Compound; Symmetry; System; Method; Result
NaLaScNbO6; R3; -; MACE-MPA-0 (machine-learned potential); volume 14.1 Å³ per atom
SrGeNb2O8; C2/m; -3% (001) biaxial strain, out-of-plane dimension fixed; HSE06 hybrid DFT; computed band gap 5.59 eV